Q: What does HSE06-D3(BJ)//r2SCAN+rVV10 give for the reaction WF6 → WF5* + F* (dissociative adsorption) on monolayer MoS2, with one top S in 16 missing (1.40 nm² simulation cell) (remark: not checked against measurements)?
A: The adsorption energy before reaction, E(adsorbed) − E(separated) is -0.51 eV and the product energy referenced to the separated reactants is -0.19 eV.

Q: What does rev-vdW-DF2//r2SCAN+rVV10 give for the reaction O-H* + WF6 → O-WF5* + HF (first ligand exchange) on dried amorphous SiO2, with strained, exposed Si and 1.4 free OH per nm² (computational cell spanning 1.45 nm^2) (remark: not checked against measurements; may bind too strongly, as part of the slab is held; one patch of a glass that a learned potential made)?
A: The E(pre-reaction complex) − E(surface) − E(gas-phase reactant) is -0.38 eV.

Task: estimate the HSE06-D3(BJ)//r2SCAN+rVV10 result for the etch step (*Ge)2(*GeCl)GeCl + Br(g) → (*Ge)2GeBrCl + *GeCl• (Br• breaking the Ge-Ge dimer bond) on Ge(100)-(2×1), with one Cl on each dimer atom (1.28 nm² cell) (remark: not checked against measurements; without the halogen atom's spin-orbit coupling).
Answer: E_ads of the reactant prior to reaction (more negative = stronger binding) -0.26 eV and energy of reaction, separated reactants to product -1.27 eV

Task: estimate the r2SCAN+rVV10 result for the reaction O-H* + SiH3(NiPr2) → O-SiH3* + HNiPr2 (first ligand exchange) on hydroxylated MgO(111), with 13.1 bridging OH per nm² (0.91 nm² cell) (remark: not checked against measurements).
Answer: E(pre-reaction complex) − E(surface) − E(gas-phase reactant) -0.55 eV, ΔE_rxn (separated reactants → separated products) -1.20 eV, relative energy of the adsorbed product state before desorption (separated reactants = 0) -1.67 eV and desorption energy of the gas-phase product 0.47 eV